Task: estimate the PBEsol result for AsP<sub>3</sub>S<sub>8</sub>Sc<sub>4</sub>Se<sub>8</sub> (No. 5).
Answer: directionally averaged hole effective mass (harmonic mean) 1.284 m_0

Task: estimate the PET-OMat-S (machine-learned potential) result for O<sub>12</sub>Tl<sub>6</sub>W (No. 148).
Answer: V/N 14.3 Å3/atom

Q: What does PBEsol give for Cd<sub>3</sub>Mg<sub>3</sub>Se<sub>2</sub>Te<sub>4</sub> (No. 156)?
A: The a-axis length is 4.473 Å, the cell parameter along the c axis is 21.75 Å, the density is 4.753 g/cc and the mean nearest-neighbour distance is 2.700 Å.

Task: estimate the LDA result for B<sub>2</sub>Ba<sub>2</sub>CoO<sub>6</sub> (No. 166) (+3.6% biaxial strain in the (0001) plane).
Answer: spin polarisation in the vicinity of the Fermi level -99.96 % and largest local spin magnetic moment μ<sub>spin</sub> 2.516 μB

Task: estimate the r2SCAN+D3(BJ) result for Cd<sub>3</sub>Mg<sub>2</sub>S<sub>6</sub>Zn (No. 10) (remark: doubtful: it includes the strain energy of another functional's geometry).
Answer: ΔE<sub>f</sub> -1.05 eV atom⁻¹

Task: estimate the r2SCAN+rVV10 result for Sn2NbSe3Te3 (P3m1).
Answer: ΔE<sub>f</sub> -0.38 eV atom⁻¹

Q: What does PBEsol give for Bi<sub>2</sub>CdLa<sub>2</sub>O<sub>2</sub>Zn (No. 115)?
A: The G<sub>H</sub> is 15.76 GPa, the modulus of elasticity (Hill average) is 43.52 GPa, the C<sub>11</sub> is 133.5 GPa, the C<sub>12</sub> is 35.72 GPa and the C<sub>13</sub> is 39.29 GPa.

Task: estimate the HISS result for C<sub>6</sub>FI<sub>2</sub>N<sub>3</sub>O<sub>6</sub> (No. 5) (at 2 GPa) (remark: doubtful).
Answer: electron effective mass m* 4.53 m_0

Q: What does optB88-vdW+SOC give for CoMoTi (No. 156)?
A: The magnetic moment per atom is 0.20 μB/atom.

Q: What does r²SCAN give for Al<sub>2</sub>GaMg (No. 119)?
A: The N(E) within ~0.2 eV of E<sub>F</sub> is 0.329 states/eV per atom and the average v<sub>F</sub> is 13.12 10⁵ m/s.

Task: estimate the TASK result for CrN<sub>5</sub>Zr<sub>4</sub> (No. 166) (+1.2% uniaxial strain along [0001]).
Answer: N(E) within ~0.2 eV of E<sub>F</sub> 0.303 states/eV per atom, spin polarisation in the vicinity of the Fermi level -5.05 % and largest local spin magnetic moment μ<sub>spin</sub> 2.753 μB

Q: What does MS-B86bl give for IrNb<sub>5</sub> (No. 65)?
A: The ΔE<sub>f</sub> is -0.28 eV atom⁻¹.

Task: estimate the r²SCAN result for Sr2ZrPbO6 (C2/m).
Answer: calculated energy band gap 2.72 eV

Q: What does PBEsol give for Cs3BiO4 (Imm2)?
A: The V/N is 27.3 Å3/atom.

Task: estimate the PBEsol result for AlRh<sub>2</sub>W (No. 123) (-2% biaxial strain in the (100) plane).
Answer: V/N 13.5 Å3/atom

Task: estimate the PBEsol+DMFT result for Mn2Ir2Co2GaSi (P-4m2) (-0.75% biaxial strain in the (001) plane).
Answer: largest paramagnetic-state d-shell local moment at long times 3.560 μB and maximum short-time (τ = 0) d-shell moment 3.718 μB